Simulation summary

Calculations on Ir5Co (space group P4/mmm) with optB86b-vdW yield a total magnetic moment per atom of 0.0 μ_B/atom.
Calculations on VCr3B2 (space group Fmm2) (-0.8% uniaxial strain along [001]) with WC yield a near-Fermi-level density of states (DOS, window half-width ≈ 0.2 eV) of 0.830 states/eV per atom.